{"formula": "bare Cu(111) surface", "case": "HfCl4 adsorbed on a full inhibitor layer of benzotriazole (bound by benzotriazole → C6H4N3* + ½ H2; 4.7 per nm²), less one molecule per cell,, in-plane cell area 1.48 nm², pressure of the gas 10 Pa", "xc": "transition-state theory on optB88-vdW//r²SCAN+rVV10", "remark": "not checked against measurements; the inhibitors move aside, over an unknown barrier; with estimated vibrations", "common logarithm of the fraction of sites occupied by the intact molecule at equilibrium at 250 °C, disregarding reactions": -0.7}
{"formula": "amorphous SiO2 with 4.1 OH/nm²", "case": "ZrCl4 adsorbed on a full inhibitor layer of (dimethylamino)trimethylsilane (bound by SiMe3(NMe2) + H* → SiC3H9* + C2H7N; 2.8 per nm²), less one molecule per cell,, in-plane cell area 1.45 nm², pressure of the gas 10 Pa", "xc": "transition-state theory on HSE06-D3(BJ)//r²SCAN+rVV10", "remark": "not checked against measurements; one patch of a glass that a learned potential made; the slab has a lower form; with estimated vibrations", "common logarithm of the fraction of sites occupied by the intact molecule at equilibrium at 250 °C, disregarding reactions": -3.5}
{"formula": "aminated monoclinic HfO2(001), with 3.8 bridging NH2 and 3.8 bridging OH per nm²", "case": "aniline adsorbed, 1.06 nm² cell, gas at 10 Pa", "xc": "transition-state theory on ωB97M-V//r²SCAN+rVV10", "remark": "not checked against measurements; the slab has a lower form", "common logarithm of the fraction of sites occupied by the intact molecule at equilibrium at 250 °C, disregarding reactions": -4.0}
{"formula": "bare W(110) surface", "case": "(cyclopentadienyl)tris(dimethylamido)hafnium adsorbed on a full inhibitor layer of methanethiol (bound by MeSH → CH3S* + ½ H2; 8.1 per nm²), in-plane cell area 1.48 nm², pressure of the gas 10 Pa", "xc": "transition-state theory on optB88-vdW//r²SCAN+rVV10", "remark": "not checked against measurements; with estimated vibrations", "common logarithm of the fraction of sites occupied by the intact molecule at equilibrium at 250 °C, disregarding reactions": -7.4}
{"formula": "amorphous Si3N4 with 4.3 NH2 and 4.3 NH per 100 Å² of surface", "case": "Mo(CO)6 adsorbed on a full inhibitor layer of benzenethiol (bound by PhSH + NH2* → C6H5S* + NH3; 3.4 per nm²), less one molecule per cell,, in-plane cell area 1.16 nm², pressure of the gas 10 Pa", "xc": "transition-state theory on rev-vdW-DF2//r²SCAN+rVV10", "remark": "not checked against measurements; one patch of a glass that a learned potential made; the slab has a lower form; with estimated vibrations", "common logarithm of the fraction of sites occupied by the intact molecule at equilibrium at 250 °C, disregarding reactions": -9.5}
{"formula": "amorphous Al2O3 with 7.2 OH per nm²", "case": "H2 adsorbed on a full inhibitor layer of acetylacetone (enol) (bound by Hacac + OH* → C5H7O2* + H2O; 3.6 per nm²), 1.11 nm² cell, gas at 10 Pa", "xc": "transition-state theory on rev-vdW-DF2//r²SCAN+rVV10", "remark": "r2SCAN+rVV10 missed its lab check on layers' densities and losses; one patch of a glass that a learned potential made; the slab has a lower form", "common logarithm of the fraction of sites occupied by the intact molecule at equilibrium at 250 °C, disregarding reactions": -8.0}
{"formula": "bare Ru(0001) surface", "case": "MoF6 adsorbed, in-plane cell area 1.01 nm², pressure of the gas 10 Pa", "xc": "transition-state theory on r²SCAN+rVV10", "common logarithm of the fraction of sites occupied by the intact molecule at equilibrium at 250 °C, disregarding reactions": 0.0}
{"formula": "bare Mo(110) surface", "case": "bis(ethylcyclopentadienyl)ruthenium adsorbed on a full inhibitor layer of acetylacetone (enol) (bound by Hacac → C5H7O2* + ½ H2; 3.3 per nm²), in-plane cell area 1.54 nm², pressure of the gas 10 Pa", "xc": "transition-state theory on rev-vdW-DF2//r²SCAN+rVV10", "remark": "not checked against measurements; with estimated vibrations", "common logarithm of the fraction of sites occupied by the intact molecule at equilibrium at 250 °C, disregarding reactions": -9.7}
{"formula": "amorphous Ta2O5 with 4.7 OH/nm²", "case": "bis(ethylcyclopentadienyl)ruthenium adsorbed on a full inhibitor layer of acetic acid (bound by AcOH + OH* → C2H3O2* + H2O; 3.9 per nm²), in-plane cell area 1.27 nm², pressure of the gas 10 Pa", "xc": "transition-state theory on rev-vdW-DF2//r²SCAN+rVV10", "remark": "not checked against measurements; one patch of a glass that a learned potential made; the slab has a lower form; with estimated vibrations", "common logarithm of the fraction of sites occupied by the intact molecule at equilibrium at 250 °C, disregarding reactions": -8.4}
{"formula": "hydroxylated hexagonal La2O3(0001) (10.0 OH/nm²)", "case": "aniline adsorbed, in-plane cell area 1.20 nm², pressure of the gas 10 Pa", "xc": "transition-state theory on rev-vdW-DF2//r²SCAN+rVV10", "remark": "not checked against measurements; includes a rearrangement of the surface; the slab has a lower form; the surface has many forms, and lower ones may exist", "common logarithm of the fraction of sites occupied by the intact molecule at equilibrium at 250 °C, disregarding reactions": -5.6}
{"formula": "amorphous Si2N2O surface terminated with 1.7 NH2, 3.4 OH and 3.4 NH groups per nm²", "case": "BCl3 adsorbed, in-plane cell area 1.18 nm², pressure of the gas 10 Pa", "xc": "transition-state theory on r²SCAN+rVV10", "remark": "not checked against measurements; includes a surface proton's move; one patch of a glass that a learned potential made; the slab has a lower form", "common logarithm of the fraction of sites occupied by the intact molecule at equilibrium at 250 °C, disregarding reactions": -0.1}
{"formula": "TiN(111) with θ(O) = 1 at the next N sites and θ(H) = 1/3 on top of the O", "case": "tricarbonyl(trimethylenemethane)ruthenium adsorbed on a full inhibitor layer of trimethoxy(propyl)silane (bound by Si(nPr)(OMe)3 + H* → SiC5H13O2* + CH4O; 1.8 per nm²), less one molecule per cell,, in-plane cell area 1.62 nm², pressure of the gas 10 Pa", "xc": "transition-state theory on r²SCAN+rVV10", "remark": "not checked against measurements; with estimated vibrations", "common logarithm of the fraction of sites occupied by the intact molecule at equilibrium at 250 °C, disregarding reactions": -6.5}
{"formula": "Si(100)-(2×1):H with one H per dimer atom", "case": "dicarbonyl(cyclopentadienyl)(ethyl)ruthenium adsorbed, in-plane cell area 1.18 nm², pressure of the gas 10 Pa", "xc": "transition-state theory on HSE06-D3(BJ)//r²SCAN+rVV10", "remark": "not checked against measurements", "common logarithm of the fraction of sites occupied by the intact molecule at equilibrium at 250 °C, disregarding reactions": -8.3}
{"formula": "wurtzite CoO(0001) with 5.7 bridging OH per nm² (a model of native cobalt oxide)", "case": "HfCl4 adsorbed on a full inhibitor layer of aniline (bound by aniline + OH* → C6H6N* + H2O; 3.6 per nm²), in-plane cell area 1.40 nm², pressure of the gas 10 Pa", "xc": "transition-state theory on r²SCAN+rVV10", "remark": "not checked against measurements; with estimated vibrations", "common logarithm of the fraction of sites occupied by the intact molecule at equilibrium at 250 °C, disregarding reactions": 0.0}
{"formula": "amorphous MoO3 with 4.1 OH per nm² (a model of molybdenum's native oxide)", "case": "MoOCl4 adsorbed, 1.46 nm² cell, gas at 10 Pa", "xc": "transition-state theory on optB88-vdW//r²SCAN+rVV10", "remark": "not checked against measurements; one patch of a glass that a learned potential made", "common logarithm of the fraction of sites occupied by the intact molecule at equilibrium at 250 °C, disregarding reactions": -4.6}